Simulation summary

NaLiCu2F8 [I422]; r2SCAN meta-GGA; ab-plane hole mass 4.7 m_e; hole effective mass along c 10 m_e